DFT results

zinc-blende GaAs, O$_{\mathrm{As}}$, within the RTA at T = 300 K, neutral charge state, spin S = 1/2, off-site oxygen, concentration 1x10^20 cm^-3 by HSE06 (partly with r2SCAN force constants) + T-matrix and Boltzmann transport (remark: the same calculation in r2SCAN missed its lab check; leaves out scattering by the defect's spin or reorientation) → phonon frequency at 50% thermal conductivity accumulation 1.4 THz, phonon mean free path at 50% cumulative thermal conductivity 130 nm
α-cristobalite SiO$_2$(101) surface with 4.9 single silanol groups per nm², band of the symmetric Si-O stretch of O bonded to C and Si (mixed with the motion of the slab's own bonds; the lower in wavenumber of 2 such; one mode per cell) at the reacting site after the step O-H* + SiPh(OMe)3 → O-SiPh(OMe)2* + MeOH, simulation cell of 1.6 nm² by PBEsol (remark: not checked against measurements; the product may have lower forms; less sure, as it couples to atoms that were held) → IR intensity per cell with the field normal to the surface 0.1 km/mol
dimerized Si(100) (2×1) with a monolayer of H, one on each dimer atom, surface Si atom (bonded to H and 2 Si, and to O of the adsorbate; level with the adsorbate-free surface's top heavy atom) beside reacted AlMe2(OiPr) (inserted into a surface Si-Si bond), coverage = 0.85/nm2 by HSE06 ΔSCF on r2SCAN+rVV10 geometries (remark: its lab check passed, but had no case like this; other products may be lower) → Si 2p3/2 XPS peak position on a binding-energy scale zeroed at the adsorbate-free surface's vacuum level and calibrated with one measured line 105.36 eV, silicon 2p3/2 core-electron binding energy shift (ΔCEBE) from the same level in the substrate 1.45 eV
Ru on a Ni site at the Σ9 (221)[1$\bar{1}$0] symmetric tilt grain boundary of CsCl-structured NiAl, 1 solute atom per 0.74 nm² by RPBE (remark: not checked against measurements; the cut leaves faces that lie above the crystal's plain ones) → Rice-Wang change in work of separation per solute atom, solute left in its as-cleaved position (negative if embrittling) 0.50 eV
InGaZnO$_4$ (indium gallium zinc oxide) (P2/m, no. 10), Se$_{\mathrm{O}}$, ordered-cation model, ground-state structure for each q by r2SCAN (remark: not checked against measurements) → lowest principal elastic dipole moment at charge 0 (positive sign: defect expands the lattice) 15.5 eV, middle principal value of the elastic dipole tensor P$_{ij}$ at q = 0 (positive = expands the crystal) 16.3 eV, largest principal value of the elastic dipole tensor in charge state 0 (positive for lattice expansion) 24.5 eV
Al–Br bond cleavage (Al(N(CH$_3$)$_2$)3Br* → Al(N(CH$_3$)$_2$)3* + Br*) on the Al termination of γ-TiAl(110) by rev-vdW-DF2 (remark: this method missed its lab check) → activation energy from the adsorbed reactant 0.91 eV
ferroelectric LiNbO3 (R3c), interstitial Zn by r2SCAN → Zn–O nearest-neighbour bond length for charge +1 1.99 Å
neutral I atom interacting with a neutral Lu atom in vacuum, lowest state found, E(AB) − E(A) − E(B) by scalar-relativistic CCSD(T) (remark: not checked against measurements) → interaction energy ΔE$_{int}$ at 0.4 Å 8225.1 eV, interaction energy ΔE$_{int}$ at 0.45 Å 5654.0 eV, interaction energy ΔE$_{int}$ at 0.8 Å 737.2 eV, interaction energy ΔE$_{int}$ at 0.9 Å 456.7 eV, interaction energy ΔE$_{int}$ at 1 Å 295.6 eV, interaction energy ΔE$_{int}$ at 1.1 Å 196.1 eV
amorphous InGaZnO_x (In/Ga/Zn molar ratio 1/3/6), Zn atom (bonded to 4 O at 1.87 to 2.08 Å), defect-free, melt-quenched sample 1 by r2SCAN with semicore states (remark: such values missed their lab check; a learned potential made the glass; the sign means little, as η is near 1) → ⁶⁷Zn quadrupolar coupling constant C_Q 25.6 MHz
hexagonal GaN (P63mc) with Si substituting for 2.78% of the Ga atoms (1.2×10²¹ cm⁻³), periodically repeated neutral dopants, lattice constants fixed at the undoped r2SCAN values, no SOC by LAK on r2SCAN geometries (remark: not checked against measurements) → dopant scattering strength for electrons 1.21 eV from the band edge at scattering vector 0.61 Å⁻¹, as rms matrix element times cell volume 27 eV Å³
AlMe3 adsorbed on 4H-SiC(0001), with one OH on each top Si atom, coverage 1.02 per nm², intact by ωB97M-V//r2SCAN+rVV10 (remark: not checked against measurements; an idealized termination) → adsorption energy with respect to half a free trimethylaluminium dimer -0.33 eV
Hf$_2$Si (hafnium silicide) (I4/mcm, no. 140), no deviation from stoichiometry by PBEsol + transition-state theory with r2SCAN vibrations (remark: the same calculation in r2SCAN missed its lab check on diffusion in compounds; a lower path may exist) → E$_a$(Si, ⊥ c, 300 °C) for net transport, non-tracer 6.13 eV, lg(D$_{⊥c}$/(cm²/s)) of Si, net-transport non-tracer diffusivity, T = 100 °C -82.2, lg(D$_{⊥c}$/(cm²/s)) of Si, net-transport non-tracer diffusivity, T = 300 °C -53.3, lg(D$_{⊥c}$/(cm²/s)) of Si, net-transport non-tracer diffusivity, T = 400 °C -45.2
free pair of neutral arsenic atoms, lowest state found, impact parameter b = 0, vs. E$_{cm}$ by scalar-relativistic PBE0 (remark: not checked against measurements) → apsis of the collision at 1000 eV 0.595 Å, apsis of the collision at 3000 eV 0.4143 Å
theta-CuAl$_2$, S$_{\mathrm{Al}}$ by PBEsol (remark: not checked against measurements) → minimum principal component of the elastic dipole tensor (positive = expansive) -2.2 eV, intermediate eigenvalue of the elastic dipole tensor (positive for lattice expansion) -1.4 eV, highest principal component of the elastic dipole tensor, P$_{max}$ (positive for expansion of the host) 3.3 eV
the gas-phase reaction GaBr3(PH3) → GaBr3 + PH3 by r2SCAN-D4//PBE0-D3(BJ) (remark: this method missed its lab check) → DH_298 (bond dissociation enthalpy) 64.2 kJ/mol
LiPd (P-6m2) by r2SCAN + Boltzmann transport (remark: this method missed its lab check) → phonon-limited electrical resistivity along a at 373 K 2.95 μΩ-cm, phonon-limited electrical resistivity along c at 373 K 12.3 μΩ-cm, directionally averaged electron-phonon resistivity at 373 K 3.95 μΩ-cm